DFT results

When Ag3Cu3Sb2 in Pmm2 is calculated with PET-OMat-S (machine-learned potential) (remark: without LO-TO splitting), the highest-frequency Γ mode without LO–TO splitting is 167 1/cm.

When Y2Sc3N5 in I4/mmm is calculated with GGA-PBE, the formation energy is -1.86 eV atom⁻¹.

We ran GGA-PBE on Ni2GeSi2 in I4/mmm and found that its DOS within ~0.2 eV of E_F is 0.464 states/eV per atom.

When MnCo2Pd in P4mm is calculated with r²SCAN (remark: doubtful: it includes the strain energy of another functional's geometry), the formation energy is -0.12 eV atom⁻¹.

When La2YLuO6 in Pm is calculated with WC, the calculated E_gap is 3.52 eV.

We ran PBEsol+D3(BJ) on a sheet of Bi2S3 and found that its hole effective mass (harmonic mean over directions) is 0.498 m₀.

We ran DFT-LDA on a sheet of NbTeSe (remark: doubtful) and found that its work function is 5.29 eV.

We ran GGA-PBE on MnCoTe2 in P-3m1 (remark: doubtful) and found that its net spin moment is 1.29 μ_B/atom.